Calculated properties

formula & space group & theory & result \\
\hline
Y4Ir3Ag & P4/mmm & DFT-r2SCAN & bulk resistivity times mean free path along the axis where the product is largest 21.1 ×10⁻¹⁶ Ω m² \\
La2CoGaSn & P4/mmm & DFT-r2SCAN & bare conduction-electron plasma energy Ep 3.13 eV; minimum unscreened plasma energy over polarizations 2.80 eV; lowest plasmon energy ħω_pl 12.76 eV; solar absorptance of an opaque sample 43 %; visible light transmission (VLT) through a 10 nm film 26 %; spectral extent of optical hyperbolicity 0.00 eV \\
LaPdGa3 & I4mm & DFT-r2SCAN & real permittivity ε′ at 633 nm -7.0; imaginary part of the dielectric function at 633 nm 19 \\
spinel calcium ferrite & - & r2SCAN+U & EFG Vzz (O) -4.31 ×10²¹ V/m²; asymmetry parameter η of the O EFG tensor 0.10; abs(CQ) for O 2.67 MHz; max. NQR freq. (O) 0.799 MHz \\
BaRuAl3 & Pm-3m & DFT-r2SCAN & real permittivity ε′ at 633 nm 13; imaginary part of the dielectric function at 633 nm 9.1 \\
Au6InGa2 & C2/c & DFT-r2SCAN & Fermi-level DOS projected onto Au 5d orbitals (per eV per Au atom) 0.077; Fermi-level DOS projected onto In 5s orbitals (per eV per In atom) 0.10; Fermi-level DOS projected onto In 5p orbitals (per eV per In atom) 0.32; Fermi-level DOS projected onto Ga 4s orbitals (per eV per Ga atom) 0.11; Fermi-level DOS projected onto Ga 4p orbitals (per eV per Ga atom) 0.33 \\
RbEuI3 & Cmcm & r2SCAN+rVV10 & energy above hull (E_hull) 0.0 meV per atom; cohesive energy 3.34 eV per atom; ρ 4.73 g cm⁻³; spin-orbit-corrected formation energy per atom -1.800 eV per atom \\
K2CdZn2S4 & C2/m & DFT-HSE06 & calculated smallest valence-to-conduction band separation at the same k-point 2.92 eV; bandgap calculated with spin–orbit coupling (SOC) 2.92 eV \\